Calculated properties

| formula | symmetry | system | method | remark | result |
|---|---|---|---|---|---|
| Au2Ti | I4/mmm | (100) biaxial strain, ε = +2.4% | r2SCAN+D3(BJ) | - | density of states within about 0.2 eV of the Fermi level 0.436 states/eV per atom; mean Fermi velocity 3.572 10⁵ m/s; spin polarisation near the Fermi level 37.59 %; largest spin moment on one atom 0.527 μB |
| Ni2TaMg | Fm-3m | using the MgTaRu2 cell parameters | BEEF-vdW | - | density of states within about 0.2 eV of the Fermi level 0.962 states/eV per atom; mean Fermi velocity 3.015 10⁵ m/s; largest spin moment on one atom 0.000 μB |
| AlScSr2O6 | Fm-3m | using the Sr2TiAlO6 cell parameters | rSCAN | - | density of states within about 0.2 eV of the Fermi level 0.751 states/eV per atom |
| PtTe5 | Cmmm | - | optB88-vdW | - | density of states within about 0.2 eV of the Fermi level 0.325 states/eV per atom |
| Heusler HfCu2Al | Fm-3m | - | DFT-LDA | - | density of states within about 0.2 eV of the Fermi level 0.292 states/eV per atom; mean Fermi velocity 7.779 10⁵ m/s |
| SnAl3Ru4 | Pmmm | using the Ru4Al3Ge cell parameters | LAK | - | density of states within about 0.2 eV of the Fermi level 0.659 states/eV per atom |
| Lu4PAsBiSb | P2/m | using the Sc4PAsBiSb cell parameters | HSE06 hybrid DFT | - | density of states within about 0.2 eV of the Fermi level 0.112 states/eV per atom |
| V2TaN3 | P4/mmm | - | LDA+SOC | - | density of states within about 0.2 eV of the Fermi level 0.778 states/eV per atom |
| Mg3Pd2CuGa3 | P-62m | - | OFR2 | - | density of states within about 0.2 eV of the Fermi level 0.360 states/eV per atom |
| Pd2Ga2Ge | P-3m1 | - | r2SCAN+D3(BJ)-ATM | - | density of states within about 0.2 eV of the Fermi level 0.253 states/eV per atom |
| B2 FeSi | - | - | r2SCAN meta-GGA | doubtful | density of states within about 0.2 eV of the Fermi level 0.283 states/eV per atom |
| Al5RhIr4 | P4/m | - | HSE06 hybrid DFT | - | density of states within about 0.2 eV of the Fermi level 0.166 states/eV per atom |